Simulation summary

With hybrid DFT (HSE06), we obtain for SnMgCu2Se4 (I-42m, No. 121) a calculated band gap of 1.0 eV.

With WC, we obtain for Sn2CdPbSe4 (C2/m, No. 12) a calculated band gap of 0.3 eV.

With hybrid DFT (HSE06), we obtain for BaIn2P2 (P63/mmc) a calculated band gap of 0.7 eV.

With DFT (r2SCAN), we obtain for MgZnC2N4 (R-3m) (2 + 2 superlattice) a calculated band gap of 3.0 eV.

Experimentally, HfSiO4 (amorphous) at ambient pressure has a band gap of 6.0 eV. With hybrid DFT (HSE06), we obtain for hafnon (HfSiO4) (at 20 gigapascals) a calculated band gap of 7.2 eV.

Calculations on BiAg5Ba2Se3S3 (Cm, No. 8) with DD-RSH-CAM yield a calculated band gap of 2.1 eV.

Calculations on In5GaS8 (I-4) (+2% uniaxial strain along [110], other dimensions held) with DFT (r2SCAN) yield a calculated band gap of 0.0 eV.

With r²SCAN+rVV10, we obtain for In3B2As5 (I-4m2, No. 119) a calculated band gap of 0.0 eV.